DFT results

Rh2Pd13(010) surface (space group P-1), t_film = 11.6 Å / HISS / calculated band gap: 0.00 eV
FeIr2 (space group P-3m1) / PBEsol / density of states within about 0.2 eV of the Fermi level: 1.000 states/eV per atom / mean Fermi velocity: 4.602 10⁵ m/s / spin polarisation near the Fermi level: -1.08 % / shear modulus (Hill average): 192.2 GPa / Young's modulus (Hill average): 476.3 GPa / elastic constant C11: 614.6 GPa